First-principles data

At the DFT-r2SCAN level, the (0001) surface of Pr2CuGa3 (space group P3m1) shows a surface energy of 1.21 J/m2. According to r²SCAN+U, NaCo3O6 (space group C2) has a volume of 11.4 Å³/atom. At the DFT-r2SCAN level, HoRuSi₂ (holmium ruthenium silicide) (space group No. 11) (remark: 4f moments left out) shows a magnetic moment of 0.00 μB/atom. At the DFT-r2SCAN level, Y₆Bi₁₇TiO₃₆ (yttrium bismuth titanium oxide) (space group No. 1) shows a volume of 17.1 Å³/atom. At the DFT-r2SCAN level, the (310) surface of MgZn4Se5 (space group I-4) shows a surface energy of 0.54 J/m2. According to an optimally tuned hybrid with spin-orbit coupling, CdHf(BO3)2 (space group R-3) has a calculated band gap of 6.96 eV. According to DFT-r2SCAN, La₂C (lanthanum carbide) (space group No. 227) has a formation energy of -0.17 eV/atom. At the DFT (LDA) level, the Ti-W compound TiW₃ (space group No. 225) (compare: mixture) shows a volume in LDA of 15.17 Å³ per atom and a formation energy in LDA of -0.090 eV per atom. At the r²SCAN+rVV10 level, LaCoSi3 (space group I4mm) shows an elongation of the equilibrium shape of 1.18, a flatness of the equilibrium shape of 1, a share of the equilibrium shape on its main form of face of 40 %, a mean surface energy of the equilibrium shape of 1.566 J/m², a formation energy of a 5 nm particle of -0.439 eV per atom and a sphericity of the equilibrium shape of 0.95. According to DFT-r2SCAN, the Ca-Cu-Al compound Ca₄Cu₃Al (space group No. 8) has a formation energy of -0.12 eV/atom. At the r²SCAN+rVV10 level, WB₂₆N₂₇ (space group No. 8) shows a density of 2.89 g/cm³, an energy above competing phases of 106 meV/atom and a cohesive energy of 6.86 eV/atom. At the DFT-HSE06 level, Zn2SnO4 (space group P4122) shows a calculated band gap of 3.30 eV.